* carbon (Fd-3m), point defect La(C), neutral charge state with 1 unpaired electron: r²SCAN (remark: rough, as its electronic state depends on the k-points; the force constants are rough) smallest eigenvalue of the on-site force-constant matrix of La 31.4 eV/Å², La self-force constant in the principal direction of intermediate stiffness 31.4 eV/Å², on-site force constant of La along the stiffest direction 55.1 eV/Å²